DFT results

gaseous Sc(NHMe)3⁻, doublet, anion of: tris(methylamido)scandium
functional: ωB97X-D3(BJ)
remark: the ion is at best metastable
distance from central Sc to ligand N: 2.040 angstrom
minimum bond angle θ(N–Sc–N): 108 °
max. bond angle N-Sc-N: 112 °

the intermediate in the aqueous cleavage of the Sc-N bond of Sc(OH)2(H2O)-NHSc(OH)2(H2O) (a cluster model of ScN) by H3PO4, 3 further explicit waters, etchant at 1 mol/L, a path on which the metal first binds the new group; at this point: with the bond whole and a new group other than water on the metal
functional: B3LYP-D4/C-PCM
scandium–nitrogen separation along the bond to the leaving group: 2.185 angstrom

second TS in the aqueous Sc-N bond-breaking reaction between H3PO4 and the Sc(OH)F(H2O)-NHSc(OH)2(H2O) cluster model of ScN, 3 further explicit waters, etchant at 1 mol/L, a path on which the metal first binds the new group; at this point: Sc-N breaks and H transfer
functional: B3LYP-D4/C-PCM
scandium–nitrogen separation along the bond to the leaving group: 2.890 angstrom
magnitude of the imaginary vibrational frequency: 164 1/cm